Simulation summary

Compound, Symmetry, System, Functional, Remark, Substitutional energy [eV]
cubic BaFeO3, "Pm-3m, no. 221", "chlorine substitutional on oxygen (Cl_{O}), 1/24 substitution", PBEsol, doubtful, 1.79
SrLu2O4, I41/amd, "Cl substituting for O, 1 in 16", MACE-MPA-0 (machine-learned potential), -, 2.50
cubic S2Ti, -, "hafnium substitutional on titanium (Hf_{Ti}), 1/16 substitution", r2SCAN, -, -0.80
IrMoTiZr, "F-43m, no. 216", "manganese substitutional on titanium (Mn_{Ti}), 1/8 substitution", PET-OMat-S (machine-learned potential), -, 1.42
Hf2Ni2Si3Zr, "C2/m, no. 12", "silver substitutional on nickel (Ag_{Ni}) (site 1 of 2), 1/12 substitution", PBEsol, -, 1.81
BaLiP, "P-6m2, no. 187", "scandium substitutional on barium (Sc_{Ba}), 1/8 substitution", PBEsol, -, 1.45
MoNbTi, "P3m1, no. 156", "tantalum substitutional on molybdenum (Ta_{Mo}), 1/9 substitution", MACE-MPA-0 (machine-learned potential), -, 0.36
CuSiY, "P4/nmm, no. 129", "lead substitutional on silicon (Pb_{Si}), 1/8 substitution", PET-MAD-S 1.6 (machine-learned potential), -, 0.82
LiNbO2, "P63/mmc, no. 194", "nickel substitutional on lithium (Ni_{Li}), 1/8 substitution", r2SCAN, -, 4.77
antiperovskite OSnSr3, -, "lutetium substitutional on strontium (Lu_{Sr}), 1/24 substitution", PET-MAD-S 1.6+D3(BJ) (machine-learned potential), -, 0.34
AgAlS2, "P3m1, no. 156", "lithium substitutional on silver (Li_{Ag}), 1/9 substitution", r2SCAN, -, -2.10
O3SnSr, "Cmcm, no. 63", "lead substitutional on tin (Pb_{Sn}), 1/6 substitution", HSE06, doubtful: it includes the strain energy of another functional's geometry, 2.73
MnCo2Sn, Fm-3m, "Ni substituting for Co, 1 in 16", optPBE-vdW, doubtful: it includes the strain energy of another functional's geometry, -0.13
As4Ga4HgSe, "R3m, no. 160", "bromine substitutional on selenium (Br_{Se}), 1/4 substitution", LDA, doubtful: it includes the strain energy of another functional's geometry, 0.00
B4CaV, "P6/mmm, no. 191", "manganese substitutional on vanadium (Mn_{V}), 1/4 substitution", PBEsol, -, 1.70
C2HfTaV, "R3m, no. 160", "silicon substitutional on carbon (Si_{C}) (next to 3 Ta and 3 V), 1/14 substitution", r2SCAN, -, 3.11
Cu11Ga3, Pm, "Si substituting for Ga (site 1 of 2), 1 in 6", PBEsol, -, 0.01
Ag4Al5, "C2/m, no. 12", "palladium substitutional on silver (Pd_{Ag}) (next to 5 Ag and 7 Al), 1/12 substitution", r2SCAN, doubtful, -1.74
Cr, "Im-3m, no. 229", "antimony at a substitutional site (Sb_{Cr}), 1/32 substitution", AM05, -, 1.11
full-Heusler Co2GeMn, -, "lithium substitutional on germanium (Li_{Ge}), 1/8 substitution", PBEsol, -, 1.50
BaCd2, "Imma, no. 74", "strontium substitutional on barium (Sr_{Ba}), 1/8 substitution", HSE06, -, 0.05
HgO4Zn3, "Pmn21, no. 31", "gold substitutional on mercury (Au_{Hg}), 1/4 substitution", r2SCAN+D4, doubtful: it includes the strain energy of another functional's geometry, 2.02
Nb2MnPd, P4/mmm, "Pt substituting for Pd, 1 in 8", PBEsol, -, -0.59
orthorhombic SSn, "Pnma, no. 62", "calcium substitutional on tin (Ca_{Sn}), 1/16 substitution", MACE-MPA-0 (machine-learned potential), -, -2.73
Ta6VRu, I4/mmm, "Sn substituting for V, 1 in 4", PBEsol, -, 0.96
Ge4NiPtZr2, "Pm, no. 6", "antimony substitutional on germanium (Sb_{Ge}) (next to 2 Ni and 1 Pt), 1/16 substitution", OFR2, doubtful: it includes the strain energy of another functional's geometry, 0.23
Ba2MgPd4In3, C222, "Rb substituting for Ba, 1 in 6", PBEsol, -, 1.66
Ge7SSe2Te4, Cm, "Bi substituting for Te (site 2 of 4), 1 in 12", LAK, doubtful: it includes the strain energy of another functional's geometry, 0.75
Ga2Al4AsSb5, P3m1, "Si substituting for Al (site 2 of 4), 1 in 16", HSE06, -, 1.79
Cd3ZnS2Te2, Pm, "I substituting for S (next to 4 Cd), 1 in 8", HSE06, doubtful: it includes the strain energy of another functional's geometry, 1.60
Cs2Rb2OBr2, I4/mmm, "F substituting for O, 1 in 5", PBEsol, -, -1.79
ε-InSe, P-6m2, "P substituting for Se (site 1 of 2), 1 in 16", rev-vdW-DF2, doubtful, 1.49